First-principles data

| Crystal | Symmetry | System | Theory | Result |
|---|---|---|---|---|
| Si | Fd-3m | in tension along [110], other stresses relaxed | r2SCAN | transverse strain (perpendicular to the load and to [001], at 30% tensile strain) -0.9 %; transverse strain (perpendicular to the load and to [001], at 31.2% tensile strain) -0.9 %; transverse strain (perpendicular to the load and to [001], at 32.5% tensile strain) -1.5 % |
| aluminum nitride (AlN) | P6_3mc | wurtzite structure, in tension along [10-10], other stresses relaxed | r2SCAN | transverse strain (perpendicular to the load and to [-12-10], at 15% tensile strain) -5.2 %; transverse strain (perpendicular to the load and to [-12-10], at 15.6% tensile strain) -6.7 % |